Calculated properties

Rb2CaBr4(100) slab (space group C2/m), 12.2 Å slab by DFT-HSE06 -> surface energy 0.13 J/m²
La3Zn2Al (space group P4/mmm) by optB88-vdW -> density of states within about 0.2 eV of the Fermi level 1.030 states/eV per atom